Crystal, Symmetry, Case, Functional, Remark, Substitutional energy [eV]
Ti3SnO8, "P2, monoclinic", "F on the O site (site 2 of 4), sublattice concentration 1/32", r2SCAN, -, -0.2
CdZnGeO4, "Imma, orthorhombic", "Hg on the Zn site, sublattice concentration 1/4", PET-MAD-S 1.6+D3(BJ) (machine-learned potential), -, 3.2
Hf2RhAl3, "R-3m, rhombohedral", "Au on the Rh site, sublattice concentration 1/4", HSE06, -, 1.2
Ni3Si, Pm-3m, "Pt substituting for Si, 1 in 8", vdW-DF3-opt2, doubtful: it includes the strain energy of another functional's geometry, 2.5
MnGa2S3Te, "P1, triclinic", "Zn on the Ga site (site 1 of 2), sublattice concentration 1/10", SOGGA, doubtful: it includes the strain energy of another functional's geometry, 0.7
Cs2AgNbSe4, "Fddd, orthorhombic", "Sn on the Nb site, sublattice concentration 1/4", PBEsol, -, 2.7
LiSbF6, "R-3, rhombohedral", "Hg on the Li site, sublattice concentration 1/4", PET-OMat-S (machine-learned potential), -, 5.1
stannite Cu2FeSnS4, -, "Cd on the Cu site, sublattice concentration 1/8", PBEsol, not the ground state, 0.0
Ca2RuAg3O6, C2/m, "Cd substituting for Ag (3-fold site), 1 in 9", r2SCAN, not the ground state, -0.8
Hf6ZrN7, C2/m, "C substituting for N (site 3 of 4), 1 in 21", r2SCAN, doubtful, 0.9
Pd3In, "Pm-3m, cubic", "Fe on the In site, sublattice concentration 1/8", mBEEF, doubtful: it includes the strain energy of another functional's geometry, 1.1
SnSi3, "P3m1, trigonal", "As on the Sn site (site 2 of 2), sublattice concentration 1/8", AM05, doubtful: it includes the strain energy of another functional's geometry, 0.0
La2AgBi, "P4/mmm, tetragonal", "Cd on the Ag site, sublattice concentration 1/8", optB88-vdW, doubtful: it includes the strain energy of another functional's geometry, -0.1
NbSe2IBr, "P-1, triclinic", "Te on the I site, sublattice concentration 1/6", rVV10, -, 1.5
Sc4CuC2Sb, "P-6m2, hexagonal", "Pb on the Sb site, sublattice concentration 1/4", PBEsol, doubtful: this method may have relaxed the cell to another structure than the given one, 0.5
FeCu4S4, "I-42m, tetragonal", "Mn on the Fe site, sublattice concentration 1/4", r2SCAN, -, -0.6
Zr3Nb3C2N4, "P4mm, tetragonal", "Ta on the Nb site (site 1 of 3), sublattice concentration 1/12", r2SCAN+rVV10, doubtful: it includes the strain energy of another functional's geometry, 0.1
LiLaPtSn, "F-43m, cubic", "Pd on the Pt site, sublattice concentration 1/8", PBEsol, -, 0.3
C15 LaRh2, "Fd-3m, cubic", "Ag on the Rh site, sublattice concentration 1/16", MACE-MPA-0 (machine-learned potential), -, 0.8
Ca2MnPd3As4, "P-4m2, tetragonal", "Cd on the Ca site, sublattice concentration 1/8", PBEsol, -, 2.9
MgAl2Se4, "I-42m, tetragonal", "Te on the Se site, sublattice concentration 1/20", PBEsol, -, 0.9
Sn3Ge3Se5Te, P3m1, "Bi substituting for Sn (site 2 of 3), 1 in 9", SevenNet-0 (machine-learned potential), -, 0.3
InNbO4, "C2/m, monoclinic", "Lu on the In site, sublattice concentration 1/6", MACE-MPA-0 (machine-learned potential), -, -5.6
Sn2Ge7Si7, "Pm, monoclinic", "Pb on the Sn site (next to 3 Ge and 1 Si), sublattice concentration 1/4", PBEsol, -, 0.7
TaOCl2Br, "C2/m, monoclinic", "Te on the Cl site (2-fold site), sublattice concentration 1/12", HSE06+D3(BJ), -, 2.9
W3MoS2Se6, "Cm, monoclinic", "Ta on the W site (next to 6 Se), sublattice concentration 1/6", rVV10, -, -0.6
CoAu3Al6, P3m1, "Cu substituting for Au (next to 7 Al), 1 in 12", r2SCAN, -, 0.4
Cu3Sn, "P6_3/mmc, hexagonal", "Fe on the Sn site, sublattice concentration 1/6", PET-OMat-S (machine-learned potential), -, 1.0
HgZnSSe, Cm, "N substituting for S (next to 1 Hg and 3 Zn), 1 in 9", LDA, doubtful: it includes the strain energy of another functional's geometry, 2.7
SrAg5, "F-43m, cubic", "Y on the Sr site, sublattice concentration 1/4", r2SCAN-L, doubtful: it includes the strain energy of another functional's geometry, 0.1
stannite Cu2CdSnS4, "I-42m, tetragonal", "Te on the Cu site, sublattice concentration 1/8", r2SCAN+rVV10, doubtful, 2.6
Sr2Pt3Ga4Sn, "P-4m2, tetragonal", "Ca on the Sr site, sublattice concentration 1/8", r2SCAN, -, 0.1